Calculated properties

When the reaction Cl* + H* → HCl(g) (recombinative desorption) at the two atoms of one dimer (Si-Cl and Si-H) on otherwise Cl-terminated Si(001)-(2×1) (2.36 nm² cell) is calculated with r2SCAN+rVV10, the ZPE contribution to the reaction energy, taken to the separated products is -0.08 eV. We ran r2SCAN+rVV10 on the reaction H* + H* → H2(g) (recombinative desorption) at neighbouring atoms of two dimers in one row (Ge-H and Ge-H) on otherwise uncovered silicon (001) surface with 2×1 periodicity (2.36 nm² cell) (remark: a state with two lone dangling bonds may have a lower, spin-polarized form) and found that its ZPE contribution to the reaction energy, taken to the separated products is -0.14 eV.